compound & space group & system & method & remark & result \\
\hline
BiSb5Te9 & No. 156 & neutral vacant tellurium site (site 9 of 9), 45-atom supercell & SCAN0 & - & calculated max. energy gap near EF 1.208 eV; calculated electronic gap between occupied and empty levels 1.208 eV \\
2H-SnS2 & - & lithium incorporated on the tin sublattice, substitution level 1/9 & rVV10 & doubtful & substitutional energy 1.65 eV \\
LaBi3 & No. 139 & - & r2SCAN+SOC & doubtful: it includes the strain energy of another functional's geometry & enthalpy of formation -0.58 eV/atom \\
Sc3GaO & P63/mmc & (10-10) surface, 5.3 Å film & r2SCAN+rVV10 & doubtful & density of states within about 0.2 eV of the Fermi energy 0.637 states/eV per atom \\